| Formula | Symmetry | System | Functional | Remark | Result |
|---|---|---|---|---|---|
| c-In<sub>2</sub>O<sub>3</sub> | - | substitutional Ir on the In site (IrIn), In site surrounded by 6 O atoms averaging 2.18 Å away, m<sub>tot</sub>(q = +3) = 3 μB, m<sub>tot</sub>(q = +2) = 2 μB | HISS | such values missed their lab check | lattice relaxation energy in charge state +3, starting from the relaxed structure of charge state +2 0.79 eV; Huang–Rhys factor in charge state +3, starting from the geometry of charge state +2 19; effective phonon energy ħΩ in charge state +3, along the +3/+2 configuration coordinate 36 meV; lattice relaxation energy in charge state +2, starting from the relaxed structure of charge state +3 0.85 eV; Huang–Rhys factor in charge state +2, starting from the geometry of charge state +3 19; effective phonon energy ħΩ in charge state +2, along the +3/+2 configuration coordinate 39 meV |
| a-Ga-Zn-O (cation ratio Ga:Zn = 5:1) | - | O atom (bonded to 3 Ga; 2.84 Å from the defect) at interstitial H (charge -1; as H on metal; nearest metals Ga at 1.6 Å, Zn at 2.2 Å, Zn at 2.8 Å, Ga at 2.9 Å and Ga at 3.0 Å) | HSE06 on r2SCAN geometries | such values missed their lab check; a learned potential made the glass; usually not the lowest form at this charge | ¹⁷O quadrupole coupling constant (C_Q) 6.23 MHz |
| clean Si<sub>0.5</sub>Ge<sub>0.5</sub>(100)-p(2×2) with buckled dimers | - | surface Si atom (bonded to 2 Si and Ge, and to Cl of the adsorbate; 0.7 Å below the adsorbate-free surface's top heavy atom) beside intact adsorbed ZrCl4, 0.82 nm⁻² coverage | r2SCAN+rVV10 | one random arrangement of the alloy | shortest Si–Si bond 2.34 angstrom; maximum bond distance r<sub>max</sub>(Si–Si) 2.35 angstrom; bond distance R(Si–Ge) 2.47 angstrom; r(Si_surf–Cl_ads) 2.26 angstrom |
| InGaZnO<sub>4</sub> | #10 | W-Hf pair (WIn–HfIn), ordered cation sublattice, on the In site of 6 O neighbours (2.19 Å mean bond length) and the In site of 6 O neighbours (2.19 Å mean bond length), net spin 1 μB at +3, 2 μB at +2, in a metastable state at +3 | HSE06 + one-dimensional multiphonon theory | the pair isn't bound at some charges; other routes probably dominate; such values missed their lab check badly, and real capture can be far faster | direct multiphonon electron capture cross-section at 300 K, charge state +3 1.2e-15 cm²; direct multiphonon electron capture cross-section at 150 K, charge state +3 2.5e-15 cm²; direct multiphonon electron capture cross-section at 450 K, charge state +3 7.2e-16 cm²; nonradiative electron capture coefficient at 300 K, direct multiphonon emission, for a center initially in charge state +3 2.7e-08 cm³/s; apparent activation energy for thermally activated electron capture, from σ<sub>n</sub>(T) near 300 K, capture at charge +3 -0.03 eV |
| vanadium on Mo's site in free-standing monolayer MoSi2N4 | - | - | HSE06 hybrid DFT | depends on the cell's size; the carrier is lower when delocalised; such values missed their lab check | (+/0) defect level above the top of the valence band -0.29 eV; (+/0) defect level below the bottom of the conduction band 2.57 eV; (+1/0) charge transition level relative to the vacuum level -6.08 eV |
| hydroxylated wurtzite ZnO(0001), with 5.6 bridging OH per nm² | - | O atom (bonded to C, and to Zn of the surface; O-C 1.30 Å, O-surface Zn 2.07 Å) of intact adsorbed Mo(CO)6, coverage 0.92 per nm² | r2SCAN+rVV10 | the slab has an unscreened polarization field; a bond of the surface opens | z coordinate relative to the highest non-hydrogen atom of the slab without adsorbate 0.2 angstrom |
| (100) TiO<sub>2</sub>/GeO<sub>2</sub> SL (anatase) | - | 3 and 1 cation planes in turn, stress-free, space group Pmma | DFT-LDA | not checked against measurements | calculated band gap 2.12 eV |
| a-In–Ga–Zn–O with cation ratio In:Ga:Zn = 3:1:2 | - | O atom (neighbours Ga at 1.99 Å (which has 5 O), Ga at 2.02 Å (5 O), Zn at 2.12 Å (4 O), In at 2.25 Å (6 O)), defect-free, melt-quenched sample 7, broadened by 1 eV, energy scale aligned to the experimental peak of ZnO | r2SCAN with a full core hole | not checked against measurements; a learned potential made the glass | σ<sub>peak</sub> (O K-edge absorption, 1st of 3 peaks) 1.11 Mb; absolute height of the 2nd of 3 peaks in the oxygen K-edge absorption spectrum 0.65 Mb; σ<sub>abs</sub> at the 3rd of 3 O K-edge peaks 0.49 Mb |
| H-Si(111) surface with each top Si atom singly terminated | - | etch step (*Si)3Si(OCH3) + H2O(g) → (*Si)2Si(OCH3)(OH) + *SiH (H2O breaking the Si-Si back bond), supercell cross-section 1.15 nm² | transition-state theory on HSE06-D3(BJ)//r2SCAN+rVV10 | r2SCAN+rVV10 missed its lab check on barriers | base-10 logarithm of the reaction rate in s⁻¹ per unoccupied site, starting from the gaseous reactant at 1 Torr and 25 °C -26.0; base-10 logarithm of the reaction rate in s⁻¹ per unoccupied site, starting from the gaseous reactant at 1 Torr and 250 °C -13.8; base-10 logarithm of the reaction rate in s⁻¹ per unoccupied site, starting from the gaseous reactant at 1 Torr and 600 °C -7.2; log base 10 of the per-second reaction rate constant of the adsorbed species at 25 °C -20.8; log base 10 of the per-second reaction rate constant of the adsorbed species at 250 °C -7.1 |
| Nb<sub>4</sub>N<sub>3</sub> | #139 | Cl interstitial defect (Cl<sub>i</sub>), in equilibrium with Cl<sub>2</sub> at 1 bar, compound phases excluded | PBEsol on rescaled r2SCAN geometries | not checked against measurements | common logarithm of the equilibrium Cl-to-host atom ratio in solid solution at 100 °C -40.0; common logarithm of the equilibrium Cl-to-host atom ratio in solid solution at 400 °C -24.6; common logarithm of the equilibrium Cl-to-host atom ratio in solid solution at 800 °C -17.5 |
| interstitial F in a non-crystalline In-Ga-Zn mixed oxide (In:Ga:Zn = 1:4:1 by moles of metal) | - | mean over 4 sites with 1 In + 1 Ga around the defect's anion | HSE06 hybrid DFT | a learned potential made the glass; not checked against measurements; a lower hop is often missed; one hop doesn't show how mobile it is | minimum single-hop activation energy for F migration, q = -1 1.09 eV |
| monoclinic HfO2 | P21/c | Sr on Hf's site next to Ta on Hf's site, charge -2, spin 1/2, about C1 symmetry, nucleus: Hf with 7 O at 2.05 to 2.23 Å, 3.4 Å from the atom with the most spin | DD-PBE0 on HSE06 geometries | - | Voronoi atomic spin population ρ 0.008 electrons |